{"compound": "Mg2SSe", "space_group": "I41/amd", "system": "at 2 GPa", "method": "r2SCAN", "cell volume per atom [Å³/atom]": 18.6}